Simulation summary

Compound, Symmetry, System, Theory, Remark, Result
MnSn4Te5, I4, "(110) surface, 13.8 Å film", r²SCAN, not the ground state, net magnetic moment μ 0.5 Bohr magnetons per atom
GaB3N2P2, "Cm, monoclinic", "V_P⁰ (next to 2 B), 32-site supercell", r2SCAN+SOC, -, density of states within about 0.4 eV of the Fermi energy 0.142 states/eV per atom